First-principles data

Th5Pb4 [P63/mcm], (10-10) surface
functional: r²SCAN
remark: on (10−10), nearest to Th
r2SCAN dissociative adsorption energy of H₂ (adjacent fragments): -1.24 eV